Calculated properties

r2SCAN run on hydrogen interstitial (H_i) in a-InGaZnO4 quenched at a rate of 3 K/ps, charge +1, as a hydroxyl whose O is bonded to Zn at 1.97 Å, Zn at 1.99 Å, with the next O 2.03 Å from H (remark: a learned potential made the glass; this method's wavenumbers just missed their lab check) finished: harmonic ν(O-H) = 3597 cm^-1, O-H bond length = 0.972 Å, net Bader charge of H = 0.58 e